First-principles data

Tetrakis(dimethylamido)hafnium adsorbed on a full inhibitor layer of butylphosphonic acid (bound by BuPO3H2 → PC4H10O3* + ½ H2; 4.8 per nm²) on bare Pt(111) (1.67 nm² cell) was studied in transition-state theory on optB88-vdW//r2SCAN+rVV10 (remark: not checked against measurements; with estimated vibrations), where its Arrhenius activation energy of molecular desorption (250 °C) equals 1.40 eV, its log10 of the rate constant of molecular desorption in s⁻¹ (150 °C) equals 6.3, its log10 of the rate constant of molecular desorption in s⁻¹ (250 °C) equals 9.5 and its log10 of the rate constant of molecular desorption in s⁻¹ (350 °C) equals 11.6.
Within rev-vdW-DF2//r2SCAN+rVV10, the reaction O-[C5H13O2Si]* + HfCl4 → O-HfCl3* + [C5H13O2Si]Cl at a full inhibitor layer of trimethoxy(propyl)silane (bound by Si(nPr)(OMe)3 + H* → SiC5H13O2* + CH4O; 2.0 per nm²), less one molecule per cell, on model native oxide of W: a-WO3, 4.1 OH nm⁻² (1.46 nm² periodic slab model) (remark: not checked against measurements; one patch of a glass that a learned potential made; the by-product is still bonded) is found to have a reaction energy (from the separated reactants to an intermediate that still holds the by-product) of 0.98 eV.
The reaction MoH2(C5H5)* + H2 → MoH3* + CpH on amorphous Si3N4 with 4.3 NH2 and 4.3 NH per nm², carrying the product of N-H* + MoCp2H2 → N-MoH2(C5H5)* + CpH (1.16 nm² surface unit cell, gas-phase pressure of 10 Pa) was studied in transition-state theory on rev-vdW-DF2//r2SCAN+rVV10 (remark: not checked against measurements; a lower path may exist; includes a rearrangement of the surface; its edge-sharing tetrahedra may be unusually reactive; one patch of a glass that a learned potential made; the slab has a lower form; with estimated vibrations), where its log10 of the rate constant of the reaction from the adsorbed state in s⁻¹ (250 °C) equals 8.1.
The reaction HfCpCl3 → C5H4Cl3Hf* + H* (by C-H scission; HfCpCl3 = trichloro(cyclopentadienyl)hafnium) at a full inhibitor layer of butanethiol (bound by BuSH → C4H9S* + ½ H2; 6.1 per nm²), less one molecule per cell, on pristine W(110) (1.48 nm² surface unit cell, gas-phase pressure of 10 Pa) was studied in transition-state theory on rev-vdW-DF2//r2SCAN+rVV10 (remark: not checked against measurements; the inhibitors move aside, over an unknown barrier; the reference layer relaxed to a lower form; with estimated vibrations), where its Arrhenius activation energy of the reaction from the adsorbed state (250 °C) equals 1.40 eV, its log10 of the rate constant of the reaction from the adsorbed state in s⁻¹ (250 °C) equals -1.3, its log10 of the reverse rate constant in s⁻¹ (250 °C) equals 1.3 and its log10 of the reaction probability per collision (250 °C) equals -15.9.